1. ordered CsGeCl1.5Br1.5 (Cm, #8): revTPSS (remark: doubtful: it includes the strain energy of another functional's geometry) E_f -1.3 eV/atom
2. ZrGaH3 (zirconium gallium hydride) (Cmcm, #63): LDA (remark: doubtful: it includes the strain energy of another functional's geometry) E_f -0.4 eV/atom
3. intermetallic IrCo2Ag (Pmmm, #47): PBEsol E_f 0.3 eV/atom
4. Au3CuSn4 (C2/m): MACE-MPA-0 (machine-learned potential) E_f -0.1 eV/atom
5. ordered Zr0.75Ti0.25CoSb (P-43m, #215): PBEsol E_f -0.8 eV/atom
6. Ta2PdS6 (tantalum palladium sulfide) (C2/m, #12): PET-OMat-S (machine-learned potential) (remark: doubtful: it includes the strain energy of another functional's geometry) E_f -0.8 eV/atom
7. wurtzite SiGe (P63mc): PBE (remark: doubtful: it includes the strain energy of another functional's geometry) E_f 0.0 eV/atom
8. B2O3 (R-3c, #167), ultrathin sheet, 1 layer: SCAN (remark: doubtful: it includes the strain energy of another functional's geometry) E_f -2.6 eV/atom